DFT results

CdZn5Se4Te2 (P31m) by DFT-PBEsol → polycrystalline shear modulus in the Voigt-Reuss-Hill approximation 23.85 GPa, E_VRH 62.81 GPa, elastic stiffness constant C11 90.91 GPa, elastic stiffness constant C12 44.11 GPa, elastic stiffness constant C13 34.14 GPa, elastic stiffness constant C33 108.5 GPa
Pb2SrCaTe4 (P2/m) by MACE-MPA-0 (machine-learned potential) → polycrystalline shear modulus in the Voigt-Reuss-Hill approximation 21.38 GPa, E_VRH 53.46 GPa, highest phonon frequency at q = 0 for the cell used in the calculation 149.2 cm⁻¹, ν_H 0.250, polycrystalline P-wave velocity 3.239 km/s, isotropic aggregate V_S 1.869 km/s
scandium rhodium boride Sc2Rh6B (Fm-3m) by MACE-MPA-0 (machine-learned potential) → polycrystalline shear modulus in the Voigt-Reuss-Hill approximation 77.21 GPa, E_VRH 204.4 GPa, elastic stiffness constant C11 276.2 GPa, elastic stiffness constant C12 151.6 GPa, elastic stiffness constant C44 89.15 GPa, ν_H 0.324
Pt7Ni4 (P-1) by MEAM (force field) → polycrystalline shear modulus in the Voigt-Reuss-Hill approximation 68.85 GPa, E_VRH 189.1 GPa, ν_H 0.373, polycrystalline P-wave velocity 4.384 km/s, isotropic aggregate V_S 1.973 km/s, Θ_D (elastic) 277.1 K
Rb-K-Bi compound RbK2Bi (P-6m2) by DFT-PBEsol → polycrystalline shear modulus in the Voigt-Reuss-Hill approximation 5.79 GPa, E_VRH 14.81 GPa, elastic stiffness constant C11 20.87 GPa, elastic stiffness constant C12 9.44 GPa, elastic stiffness constant C13 4.04 GPa, elastic stiffness constant C33 23.67 GPa
Ca4Co4BC3 (I4mm) by SevenNet-0 (machine-learned potential) → polycrystalline shear modulus in the Voigt-Reuss-Hill approximation 18.82 GPa, E_VRH 49.03 GPa, highest phonon frequency at q = 0 for the cell used in the calculation 531.7 cm⁻¹, enthalpy of mixing ΔH_mix from the P4/nmm end members CaCoC and CaCoB -0.868 meV atom⁻¹, ν_H 0.302
Sn2Ge2SeTe3 (Cm) by PET-MAD-S 1.6 (machine-learned potential) → polycrystalline shear modulus in the Voigt-Reuss-Hill approximation 16.87 GPa, E_VRH 41.53 GPa, ν_H 0.231
cadmium mercury selenide CdHg2Se3 (Cc) by MACE-MPA-0+D3(BJ) (machine-learned potential) → polycrystalline shear modulus in the Voigt-Reuss-Hill approximation 10.50 GPa, E_VRH 29.15 GPa, ν_H 0.388, polycrystalline P-wave velocity 2.855 km/s, isotropic aggregate V_S 1.220 km/s, Θ_D (elastic) 132.9 K
Fe-Co-Ni-Pd compound Fe2Co5Ni4Pd (C2/m) by PET-OMat-S (machine-learned potential) → polycrystalline shear modulus in the Voigt-Reuss-Hill approximation 81.95 GPa, E_VRH 213.1 GPa, highest phonon frequency at q = 0 for the cell used in the calculation 261.2 cm⁻¹, enthalpy of mixing ΔH_mix from the C2/m end members Fe2Co5Ni5 and Fe2Co5Pd5 6.800 meV atom⁻¹, ν_H 0.300, polycrystalline P-wave velocity 5.623 km/s
Ga4SnSb2S (Fmm2) by MACE-MPA-0+D3(BJ) (machine-learned potential) → polycrystalline shear modulus in the Voigt-Reuss-Hill approximation 18.05 GPa, E_VRH 48.34 GPa, highest phonon frequency at q = 0 for the cell used in the calculation 230.8 cm⁻¹, ν_H 0.339, polycrystalline P-wave velocity 3.768 km/s, isotropic aggregate V_S 1.859 km/s
Co-Cu-In compound CoCu3In6 (P3m1) by MACE-MPA-0 (machine-learned potential) → polycrystalline shear modulus in the Voigt-Reuss-Hill approximation 20.75 GPa, E_VRH 56.92 GPa, elastic stiffness constant C11 95.47 GPa, elastic stiffness constant C12 68.11 GPa, elastic stiffness constant C13 51.41 GPa, elastic stiffness constant C33 134.0 GPa
La6NiSn2 (Fm-3m) by PET-OMat-S (machine-learned potential) → polycrystalline shear modulus in the Voigt-Reuss-Hill approximation 16.07 GPa, E_VRH 41.95 GPa, elastic stiffness constant C11 54.44 GPa, elastic stiffness constant C12 26.74 GPa, elastic stiffness constant C44 17.74 GPa, ν_H 0.306
niobium molybdenum silicide NbMoSi (Pnma) by PET-MAD-S 1.6 (machine-learned potential) → polycrystalline shear modulus in the Voigt-Reuss-Hill approximation 105.7 GPa, E_VRH 267.3 GPa, ν_H 0.264, polycrystalline P-wave velocity 6.532 km/s, isotropic aggregate V_S 3.696 km/s, Θ_D (elastic) 490.6 K
calcium platinum oxide Ca2PtO4 (Pbam) by DFT-PBEsol → polycrystalline shear modulus in the Voigt-Reuss-Hill approximation 59.28 GPa, E_VRH 154.1 GPa, ν_H 0.300, polycrystalline P-wave velocity 5.645 km/s, isotropic aggregate V_S 3.019 km/s
AuInTe2 (Pccm) by rVV10 → polycrystalline shear modulus in the Voigt-Reuss-Hill approximation 10.43 GPa, E_VRH 26.76 GPa, ν_H 0.283
barium titanium tin oxide Ba2TiSnO6 (P4/mmm) by SevenNet-l3i5+D3(BJ) (machine-learned potential) → polycrystalline shear modulus in the Voigt-Reuss-Hill approximation 99.22 GPa, E_VRH 245.5 GPa, elastic stiffness constant C11 296.5 GPa, elastic stiffness constant C12 85.59 GPa, elastic stiffness constant C13 90.74 GPa, elastic stiffness constant C33 274.6 GPa